DFT-r2SCAN gives a (100) slab of YNiZn3 (space group P2_1/m, monoclinic) (film thickness 12.1 Å) a surface energy of 1.08 J m⁻².